Calculated properties

Within rev-vdW-DF2, MoOCl3 adsorbed on Mo(110) precovered with 14.3 Al per nm² (1.12 nm² cell) (remark: this method missed its lab check on clean surfaces; it may split as it lands; an adsorbed state may be short-lived) is found to have an E_ads − E_ads(clean surface), positive if weaker of 1.88 eV.

Within optB88-vdW//rev-vdW-DF2, HI adsorbed on Rh(111) precovered with 6.0 Cl per nm² (1.01 nm² cell) (remark: the same calculation in rev-vdW-DF2 missed its lab check on clean surfaces; an adsorbed state may be short-lived) is found to have an E_ads − E_ads(clean surface), positive if weaker of -0.07 eV.